DFT results

DFT-r2SCAN gives the (013) surface plane of PRuTa in Pnma, no. 62 a surface energy γ of 2.30 J m⁻².
DFT-r2SCAN gives the (001) surface plane of TaVW in I4mm, no. 107 a surface energy γ of 2.90 J m⁻².
DFT-r2SCAN predicts that the (10-12) surface plane of Hf4InN3 in P6_3/mmc, no. 194 has a surface energy γ of 2.00 J m⁻².
DFT-r2SCAN gives the (20-21) surface plane of B2GdIr3 in P6/mmm, no. 191 a surface energy γ of 2.01 J m⁻².
DFT-r2SCAN gives the (110) surface plane of CaN3Re in C2/c, no. 15 a surface energy γ of 0.68 J m⁻².
DFT-r2SCAN predicts that the (10-1) surface plane of Ba8Bi8In8MgO48Sr7 in P1, no. 1 has a surface energy γ of 1.05 J m⁻².
DFT-r2SCAN gives the (100) surface plane of Ag2C3S3 in P-1, no. 2 a surface energy γ of 0.22 J m⁻².
DFT-r2SCAN gives the (2-1-11) surface plane of CHf6N2 in P-31m, no. 162 a surface energy γ of 1.80 J m⁻².
r2SCAN+rVV10 predicts that the (001) surface plane of Al2Mg6Sr in P4/mmm, no. 123 has a surface energy γ of 0.91 J m⁻².
DFT-r2SCAN predicts that the (11-20) surface plane of AlHfPt in P-62m, no. 189 has a surface energy γ of 2.00 J m⁻².
DFT-r2SCAN gives the (210) surface plane of ordered Mg0.2Zn0.8Se in I-4, no. 82 a surface energy γ of 0.44 J m⁻².
DFT-r2SCAN predicts that the (001) surface plane of NbO48Rh8Sr16Ta7 in I4/m, no. 87 has a surface energy γ of 1.41 J m⁻².
DFT-r2SCAN predicts that the (10-11) surface plane of GaRhTa in P-62m, no. 189 has a surface energy γ of 2.03 J m⁻².
DFT-r2SCAN predicts that the (21-30) surface of hexagonal ZrO in P-62m has a surface energy γ of 2.05 J m⁻².
r2SCAN+rVV10 gives the (11-20) surface plane of F3N3S3 in R-3, no. 148 a surface energy γ of 0.14 J m⁻².
DFT-r2SCAN predicts that the (111) surface plane of AsBiO4 in P2_1/c, no. 14 has a surface energy γ of 0.45 J m⁻².